DFT results

At the r²SCAN+SOC level, SrAu3Al2 [P6/mmm] shows a ΔE_f of -0.6 eV atom⁻¹.
At the DFT-r2SCAN level, Au3Sb [Pm-3m] shows a ΔE_f of 0.1 eV atom⁻¹.
According to DFT-r2SCAN, Zn3N2 [I4/mmm] (remark: doubtful: it includes the strain energy of another functional's geometry) has a ΔE_f of 0.2 eV atom⁻¹. Experimentally, Zn3N2 (cubic D5_3 type, Ia-3) has a formation enthalpy of -22.2 kJ/mol (298 K).
According to SevenNet-l3i5 (machine-learned potential), BiO2 [C2/c] has a ΔE_f of -1.0 eV atom⁻¹.
According to vdW-DF2, MgIrSn2 [Cmcm] has a ΔE_f of -0.2 eV atom⁻¹.
At the DFT-HSE06 level, NbCu4 [I4/m] shows a ΔE_f of 0.2 eV atom⁻¹.
According to rMS-RPBEl, NiAgPd2In2 [P3m1] has a ΔE_f of -0.3 eV atom⁻¹.
According to PET-MAD-S 1.6+D3(BJ) (machine-learned potential), AsAt3 [R-3] has a ΔE_f of -0.3 eV atom⁻¹.
According to DFT-r2SCAN, InGa3Al4P8 [R3m] has a ΔE_f of -0.6 eV atom⁻¹.
According to rSCAN, Sr2MgRhO6 [R-3] (remark: doubtful: it includes the strain energy of another functional's geometry) has a ΔE_f of -2.2 eV atom⁻¹.
According to PET-OMat-S (machine-learned potential), cubic K2IrBr6 has a ΔE_f of -1.1 eV atom⁻¹.
At the GAM level, TiSiO4 [P2_1] (remark: doubtful: it includes the strain energy of another functional's geometry) shows a ΔE_f of -2.6 eV atom⁻¹.
According to DFT-r2SCAN, In3AlSb4 [C2/c] (remark: doubtful: it includes the strain energy of another functional's geometry) has a ΔE_f of 0.0 eV atom⁻¹.
At the DFT-PBEsol level, FeV3P4 [Pm] shows a ΔE_f of -0.8 eV atom⁻¹.
At the DFT (LDA) level, C10H12As2O4 [P-1] (remark: doubtful: it includes the strain energy of another functional's geometry) shows a ΔE_f of -0.3 eV atom⁻¹.
At the DFT-r2SCAN level, Sr3Fe2O4I2 [I4/mmm] shows a ΔE_f of -2.2 eV atom⁻¹.
According to DFT-r2SCAN, NaLi3PtO4 [P1] has a ΔE_f of -1.4 eV atom⁻¹.
According to SOGGA11, Al4Nb3C6 [R-3m] has a ΔE_f of -0.6 eV atom⁻¹.
At the MACE-MPA-0 (machine-learned potential) level, Sc4RuPd2Zn [R-3m] shows a ΔE_f of -0.7 eV atom⁻¹.
According to PET-OMat-S (machine-learned potential), CaCoFeGe2 [I-4m2] has a ΔE_f of -0.4 eV atom⁻¹.
At the SevenNet-0 (machine-learned potential) level, Cd2SSe [Cccm] shows a ΔE_f of -0.5 eV atom⁻¹.
At the DFT-HSE06 level, AgCu3Al6 [P3m1] shows a ΔE_f of -0.1 eV atom⁻¹.
At the DFT-PBEsol level, Ti3Al4 [I4/mmm] shows a ΔE_f of -0.2 eV atom⁻¹.
At the rVV10 level, Pb2SbTe2Se [Pm] shows a ΔE_f of -0.1 eV atom⁻¹.